PBE+D3(BJ) run on RbLaCl4 (R-3m), (11-20) surface, 10.2 Å film finished: electron affinity = 2.74 eV